Simulation summary

Q: What does r²SCAN give for Cd9InSb2 (No. 164) (remark: without LO-TO splitting)?
A: The ω_max(Γ) is 148 cm-1.

Task: estimate the DFT-LDA result for PbTaNbO6 (Cm).
Answer: theoretical bandgap energy 2.39 eV

Q: What does r2SCAN+D3(BJ)-ATM give for Br4CsGeRb (No. 107)?
A: The volume is 37.3 Å³ per atom.

Task: estimate the HSE result for Ag2F2SeSr2Te (No. 99).
Answer: heat of formation -2.14 eV/atom

Task: estimate the r²SCAN result for S4SeTeZn6 (No. 8).
Answer: heat of formation -0.87 eV/atom

Q: What does r²SCAN give for AlCuIr2 (No. 225)?
A: The electronic DOS in a window of about ±0.2 eV centered on the Fermi energy is 0.900 states/eV per atom and the mean magnitude of the group velocity on the Fermi surface is 4.053 10⁵ m/s.

Q: What does r²SCAN give for Zr6AlC (R-3)?
A: The volume is 20.5 Å³ per atom.

Task: estimate the r2SCAN+SOC result for CuHg2AlS4 (I-42m) (on the lattice of CuHg2AlSe4) (remark: doubtful: the gap is so narrow that the bands may be crossed or inverted).
Answer: theoretical bandgap energy 0.02 eV

Task: estimate the MACE-MPA-0 (machine-learned potential) result for Ba4O3 (No. 215).
Answer: incompressibility 23 GPa

Q: What does PET-OMAD-S (machine-learned potential) give for MoP4Re2Ta (No. 156)?
A: The volume is 14.3 Å³ per atom.

Task: estimate the PET-OMat-S (machine-learned potential) result for Au3SbSe4 (I-42m).
Answer: maximum zone-centre phonon frequency ω_max of the modelled cell 161.9 cm-1

Q: What does r²SCAN give for Ba2LaBiO6 (Fm-3m)?
A: The mass density is 6.903 g/cm3, the mean distance to the closest neighbouring atom is 2.323 Å, the a is 8.843 Å and the mean distance between the lanthanum site and the 6 closest atoms is 2.330 Å.

Q: What does r²SCAN give for ordered Hf0.5Zr1.5Zn (No. 99) (in the HfZr3Au2 lattice)?
A: The electronic DOS in a window of about ±0.2 eV centered on the Fermi energy is 0.833 states/eV per atom, the Drude ħω_p (rms average over x, y and z) is 3.764 eV, the in-plane Drude plasma frequency is 4.104 eV, the intraband plasma frequency ωp (E ∥ c) is 2.971 eV, the mean ρ0 × λ over crystal directions is 13.92 10⁻¹⁶ Ω m² and the basal-plane ρλ is 11.70 10⁻¹⁶ Ω m².

Q: What does HSE give for Fe2Mg3MnPt6 (No. 65) (remark: not the ground state)?
A: The volume is 15.2 Å³ per atom.

Q: What does GGA-PBEsol give for NiAs-type STi (uniaxial [1-100] strain of -2.4%)?
A: The electronic DOS in a window of about ±0.2 eV centered on the Fermi energy is 0.495 states/eV per atom, the mean magnitude of the group velocity on the Fermi surface is 2.799 10⁵ m/s, the strain energy is 4.206 meV per atom and the tension-positive uniaxial stress is -4.459 GPa.

Q: What does HSE give for AuGeSr2 (No. 38) (in the Sr2IrGe lattice)?
A: The theoretical bandgap energy is 0.00 eV.